* wurtzite AlN (P63mc), Hf on Al's site next to a vacancy of Al, charge 0, spin 1, about Cs symmetry, nucleus: Al with 4 N at 1.87 to 1.89 Å, 1.87 Å from the atom with the most spin, mean of 2 alike, the higher in isotropic coupling's size of 2 such: r2SCAN on HSE06 geometries (remark: the isotropic part lacks core polarization) ²⁷Al isotropic hyperfine coupling constant -15.3 MHz, b(²⁷Al) = (A_∥ − A_iso)/2 0.43 MHz